DFT results

| Compound | Case | Method | Remark | Result |
|---|---|---|---|---|
| an O vacancy holding one H in amorphous InGaZnO4 of low density (5.53 g/cm³) | mean over sites | HSE06 + transition-state theory with r2SCAN prefactors | a learned potential made the glass; not checked against measurements | log10 of the lowest-barrier hop's rate per second (charge +1, H moves among the metals, at 100 °C) -5.8; log10 of the lowest-barrier hop's rate per second (charge +1, H moves among the metals, at 250 °C) -0.2; log10 of the lowest-barrier hop's rate per second (charge +1, H moves among the metals, at 400 °C) 2.8 |
| substitutional H on an O site in amorphous gallium zinc oxide (Ga/Zn = 2/1) | average over sites | DD-PBE0 + transition-state theory with r2SCAN prefactors | a learned potential made the glass; not checked against measurements | log10 of the lowest-barrier hop's rate per second (charge +1, from H on metal to a hydroxyl, at 100 °C) -5.2; log10 of the lowest-barrier hop's rate per second (charge +1, from H on metal to a hydroxyl, at 250 °C) 0.0; log10 of the lowest-barrier hop's rate per second (charge +1, from H on metal to a hydroxyl, at 400 °C) 3.0 |
| one H substituting for O in amorphous In-Ga-Zn oxide (In:Ga:Zn = 2:1:2) | average over sites | r2SCAN + transition-state theory | a learned potential made the glass; not checked against measurements; in r2SCAN it would probably ionise first at some sites | log10 of the lowest-barrier hop's rate per second (charge +1, from H on metal to a hydroxyl, at 100 °C) -2.3; log10 of the lowest-barrier hop's rate per second (charge +1, from H on metal to a hydroxyl, at 250 °C) 2.1; log10 of the lowest-barrier hop's rate per second (charge +1, from H on metal to a hydroxyl, at 400 °C) 4.6 |
| V_O-2H complex in a-InGaZnO with In:Ga:Zn = 2:1:1 | average over sites | HISS + transition-state theory with r2SCAN prefactors | a learned potential made the glass; not checked against measurements | log10 of the lowest-barrier hop's rate per second (charge 0, H moves among the metals, at 100 °C) 5.2; log10 of the lowest-barrier hop's rate per second (charge 0, H moves among the metals, at 250 °C) 7.5; log10 of the lowest-barrier hop's rate per second (charge 0, H moves among the metals, at 400 °C) 8.8 |
| interstitial H in amorphous Ga-Zn oxide (Ga:Zn = 1:1) | mean over sites | HSE06 + transition-state theory with r2SCAN prefactors | a learned potential made the glass; not checked against measurements; in r2SCAN it would probably ionise first at some sites; a larger cell would probably lower r2SCAN's barrier at some sites | log10 of the lowest-barrier hop's rate per second (charge -1, from H on metal to a hydroxyl, at 100 °C) -4.2; log10 of the lowest-barrier hop's rate per second (charge -1, from H on metal to a hydroxyl, at 250 °C) 0.9; log10 of the lowest-barrier hop's rate per second (charge -1, from H on metal to a hydroxyl, at 400 °C) 3.7 |
| interstitial H2 molecule in a-GaZnO with Ga:Zn = 1:5 | sites beside voids, averaged | r2SCAN + transition-state theory | a learned potential made the glass; not checked against measurements | log10 of the lowest-barrier hop's rate per second (charge 0, from H2 to one H on metal and a hydroxyl, at 100 °C) 5.6; log10 of the lowest-barrier hop's rate per second (charge 0, from H2 to one H on metal and a hydroxyl, at 250 °C) 7.4; log10 of the lowest-barrier hop's rate per second (charge 0, from H2 to one H on metal and a hydroxyl, at 400 °C) 8.4 |